First-principles data

W2ZnCaO8 (space group I-4) | PET-OMat-S (machine-learned potential) (remark: doubtful: the cell and its end members may not have kept one structure) | formation energy referenced to the I41/a phases of CaWO4 and ZnWO4: 37.44 meV atom⁻¹